| formula | system | theory | remark | result |
|---|---|---|---|---|
| baddeleyite-type HfO<sub>2</sub> | Ca–Sn complex (CaHf–SnHf), charge -2, atom: Sn with 6 O at 1.97 to 2.15 Å, part of the defect | r²SCAN ΔSCF | such values missed their lab check, which had only other elements | Sn 3d core-level shift with respect to Sn_Hf in the 0 charge state -0.51 eV; Sn 3d BE shift due to initial-state effects, relative to the Sn-on-Hf defect at q = 0 -0.54 eV; final-state component of the Sn 3d CLS (vs. Sn_Hf with q = 0) 0.03 eV |
| amorphous SiO<sub>2</sub> surface with OSiMe3 and OH densities of 2.1 and 2.1 nm⁻², respectively | N atom (in C5H9N2, which has no bond to the surface; bonded to 3 C; one of 2 alike) of reacted 1,3-dimethylimidazol-2-ylidene (turned into C5H9N2 (with H from the slab, with no bond to the surface)), coverage 0.69 per nm² | r²SCAN ΔSCF on r²SCAN+rVV10 geometries | its lab check passed, but had no case like this; one small patch, and a learned potential made the glass; the surface is metastable, as it has a lower form; other products may be lower | N 1s BE (vs. E<sub>vac</sub> of the adsorbate-free surface, one-point calibration to experiment) 407.14 eV |